NbV3O8 in C2 | r2SCAN+U | computed smallest direct band-gap energy Eg,dir: 0.61 eV
orthorhombic BePN₂ in Aea2 | HSE06 | computed smallest direct band-gap energy Eg,dir: 4.09 eV
trigonal ScAgSe₂ in P3m1, treated as non-magnetic | r2SCAN+rVV10 | computed smallest direct band-gap energy Eg,dir: 1.76 eV
ilmenite-type SnTiO₃ | HSE06 | computed smallest direct band-gap energy Eg,dir: 2.35 eV
triclinic MgSO₃·5H₂O in P1 | r2SCAN | computed smallest direct band-gap energy Eg,dir: 5.47 eV
monoclinic ReTiPb₂O₆ in C2/m | HSE06 | computed smallest direct band-gap energy Eg,dir: 1.66 eV | density: 9.98 g/cm3 | E_hull (compound itself excluded from the hull): 58 meV per atom
triclinic Ga₂KTe₆Cl₉ in P1 | HSE06 | computed smallest direct band-gap energy Eg,dir: 2.38 eV | computed energy gap including spin-orbit interaction: 2.19 eV
trigonal Ta₃Fe₇O₁₈ in P312 | HSE06 | computed smallest direct band-gap energy Eg,dir: 3.06 eV
Al2BiP in I-42d | HSE06 | computed smallest direct band-gap energy Eg,dir: 1.45 eV | computed energy gap including spin-orbit interaction: 1.17 eV
SrAl2Si2O8 in P-4 | HSE06 | computed smallest direct band-gap energy Eg,dir: 6.75 eV
monoclinic WAlLa₂N₅ in P2₁/c | r2SCAN | computed smallest direct band-gap energy Eg,dir: 2.92 eV
pyrochlore thulium pyrogermanate | HSE06 (remark: 4f levels left out) | computed smallest direct band-gap energy Eg,dir: 5.49 eV | computed energy gap including spin-orbit interaction: 5.39 eV
vaesite (nickel disulfide) | r2SCAN+rVV10 | computed smallest direct band-gap energy Eg,dir: 0.90 eV
tetragonal TiBeN₂ in P-4m2 | r2SCAN+rVV10 | computed smallest direct band-gap energy Eg,dir: 2.95 eV
triclinic Be₃Zn₃Se₄S₂ in P1 | HSE06 | computed smallest direct band-gap energy Eg,dir: 3.87 eV
BiCoGeO5 in P21/c | r2SCAN+U+rVV10 | computed smallest direct band-gap energy Eg,dir: 1.96 eV
orthorhombic LaRhO₃ (lanthanum rhodate) in Pnma | HSE06 | computed smallest direct band-gap energy Eg,dir: 2.13 eV | computed energy gap including spin-orbit interaction: 2.11 eV [measured: band gap 1.6 eV (perovskite, approximate value), band gap 1.35 eV]
BiThPaO6 in Imm2 | HSE06 | computed smallest direct band-gap energy Eg,dir: 3.96 eV
orthorhombic ErOHSe in Pnnm | r2SCAN+rVV10 (remark: 4f levels left out) | computed smallest direct band-gap energy Eg,dir: 2.43 eV
monoclinic CuAgK₄SiF₁₂ in P2/m | r2SCAN+U+rVV10 | computed smallest direct band-gap energy Eg,dir: 0.97 eV
Rb7TlGe7SiTe12 in P1 | HSE06 | computed smallest direct band-gap energy Eg,dir: 2.09 eV | computed energy gap including spin-orbit interaction: 1.92 eV
rhombohedral Cs₂Os₂O₁₁P₂ in R32 | HSE06 | computed smallest direct band-gap energy Eg,dir: 2.27 eV | density: 5.36 g/cm3 | E_hull (compound itself excluded from the hull): -1 meV per atom
tetragonal BaC2 in I4/mmm | HSE06 | computed smallest direct band-gap energy Eg,dir: 3.42 eV
PdF4 in Fdd2 | HSE06 | computed smallest direct band-gap energy Eg,dir: 2.98 eV